DFT results

Formula	Symmetry	Case	Theory	Remark	Result
Mg1 Pd5	Cmmm	biaxial ε∥ = +2.4%, (001) plane	DFT (LDA)	-	density of states within about 0.2 eV of the Fermi level 1.023 states/eV per atom; energy relative to the unstrained cell 7.538 meV/atom; mean in-plane stress, positive in tension 3.188 GPa
Sn2Hg2STe2Se	Pm	-	hybrid DFT (HSE06)	-	density of states within about 0.2 eV of the Fermi level 0.266 states/eV per atom
Fe1 Mn2 Sn1	F-43m	-	TM	-	density of states within about 0.2 eV of the Fermi level 0.887 states/eV per atom; mean Fermi velocity 2.535 10⁵ m/s; spin polarisation near the Fermi level -10.96 %; largest spin moment on one atom 3.106 μB
Al3 Nb2 Pt1	Cmmm	-	hybrid DFT (HSE06)	-	density of states within about 0.2 eV of the Fermi level 0.217 states/eV per atom; shear modulus (Hill average) 84.27 GPa; Young's modulus (Hill average) 216.8 GPa; Poisson's ratio (Hill average) 0.286; longitudinal speed of sound in a polycrystal 5.902 km/s; transverse speed of sound in a polycrystal 3.229 km/s
ZrIrGe	P-6m2	-	DFT (r2SCAN)	-	density of states within about 0.2 eV of the Fermi level 0.688 states/eV per atom; mean Fermi velocity 3.982 10⁵ m/s; Drude plasma energy (mean over directions) 4.798 eV; Drude plasma energy (in the basal plane) 4.011 eV; Drude plasma energy (along c) 6.074 eV; resistivity times mean free path, ρλ (mean over directions) 10.62 10⁻¹⁶ Ω m²
half-Heusler CuMgBi	F-43m	at 3 GPa	SG4	-	density of states within about 0.2 eV of the Fermi level 0.186 states/eV per atom; mean Fermi velocity 7.959 10⁵ m/s
Ba1 Ca2 La1	P4/mmm	-	MS1	-	density of states within about 0.2 eV of the Fermi level 1.285 states/eV per atom; mean Fermi velocity 2.172 10⁵ m/s
Se1 Ti1	P-6m2	-	rVV10	-	density of states within about 0.2 eV of the Fermi level 0.245 states/eV per atom; mean Fermi velocity 2.015 10⁵ m/s
B19 MoPt	-	biaxial ε∥ = -2.4%, (010) plane	DFT (r2SCAN)	-	density of states within about 0.2 eV of the Fermi level 0.700 states/eV per atom; mean Fermi velocity 3.745 10⁵ m/s; energy relative to the unstrained cell 34.92 meV/atom; mean in-plane stress, positive in tension -15.06 GPa
B1 Ni2	I4/mcm	under uniaxial strain of -2.4% in the [001] direction	DFT (r2SCAN)	-	density of states within about 0.2 eV of the Fermi level 0.607 states/eV per atom; energy relative to the unstrained cell 4.847 meV/atom; uniaxial stress, positive in tension -7.592 GPa
Al4 Co1	I4/mmm	-	WC	-	density of states within about 0.2 eV of the Fermi level 0.432 states/eV per atom
Ir2 Zn1 Zr1	P4/mmm	biaxial ε∥ = -0.75%, (110) plane	vdW-DF3-opt1	-	density of states within about 0.2 eV of the Fermi level 0.223 states/eV per atom; mean Fermi velocity 5.778 10⁵ m/s; energy relative to the unstrained cell 2.387 meV/atom; mean in-plane stress, positive in tension -3.182 GPa
Hf2PdAg	Fm-3m	-	DFT (LDA)	-	density of states within about 0.2 eV of the Fermi level 1.005 states/eV per atom; mean Fermi velocity 4.121 10⁵ m/s
Ag1 Co1 Te4	P2/m	at 1.5 GPa	BEEF-vdW	-	density of states within about 0.2 eV of the Fermi level 0.595 states/eV per atom
Nb1 W2	Cmcm	biaxial ε∥ = +1.2%, (100) plane	rMS-RPBEl	-	density of states within about 0.2 eV of the Fermi level 0.432 states/eV per atom
C2 Ge2 Mo3 Ti1	P3m1	-	rev-vdW-DF2	doubtful	density of states within about 0.2 eV of the Fermi level 0.443 states/eV per atom